We ran r2SCAN+rVV10 on the reaction Si2Cl6 → SiCl3* + SiCl3* (dissociative adsorption; SiCl3 = trichlorosilyl) on bare GaAs(110) (1.35 nm² cell) and found that its length of the newly formed Si-As bond in the product is 2.33 angstrom and its length of the newly formed Si-Ga bond in the product is 2.43 angstrom.